Mg-Pb compound Mg2Pb in Fm-3m, cubic by PBE+D3 (remark: doubtful) -> density of states within about 0.2 eV of the Fermi level 0.102 states/eV per atom
AlGaSe2Te in R3m, rhombohedral by DFT (PBEsol) -> density of states within about 0.2 eV of the Fermi level 0.254 states/eV per atom
Mn-Cu-Au-Sn compound Mn3CuAu2Sn2 in Amm2, orthorhombic by DFT (PBEsol) -> density of states within about 0.2 eV of the Fermi level 0.749 states/eV per atom, spin polarisation near the Fermi level -35.02 %, largest spin moment on one atom 3.246 μB
ZrNb2MoN4 in P-3m1, +1% biaxial strain in the (11-20) plane by DFT-LDA -> density of states within about 0.2 eV of the Fermi level 0.366 states/eV per atom
SnSiGe2 in R3m, rhombohedral by LAK (remark: doubtful) -> density of states within about 0.2 eV of the Fermi level 0.012 states/eV per atom
cubic Laves phase YAl2, on the lattice of LuAl2 by r2SCAN meta-GGA -> density of states within about 0.2 eV of the Fermi level 0.589 states/eV per atom
TaW2N3 (tantalum tungsten nitride) in I4/mmm, tetragonal by r2SCAN meta-GGA -> density of states within about 0.2 eV of the Fermi level 0.512 states/eV per atom
BaZrTe3 in P63/mmc by r2SCAN meta-GGA -> density of states within about 0.2 eV of the Fermi level 0.341 states/eV per atom